First-principles data

Within r2SCAN+rVV10, Ag(111) in contact with Mo₂N(001) is found to have a work of separation of 2.22 J/m², a work of adhesion (at most twice the metal's surface energy) of 2.22 J/m², a contact angle of 37.8 degrees and a spacing of 2.39 Å.
R-3m NaTlO2(10-14) on I4/mmm Na2HgO2(001) was studied in r2SCAN+rVV10 with HSE06 band edges, where its valence offset (film less substrate) equals -0.0588 eV and its conduction offset (film less substrate) equals -1.02 eV.
RuAl₂(111) deposited on Si(100), lattice match 2 was studied in r2SCAN+rVV10 with HSE06 band edges, where its valence offset (film less substrate) equals 0.634 eV and its conduction offset (film less substrate) equals 0.112 eV.
a-Al₂O₃ covered by Ga₃Ti was studied in r2SCAN with HSE06 band edges (remark: a learned potential made the glass; doubtful), where its hole barrier equals 4.26 eV.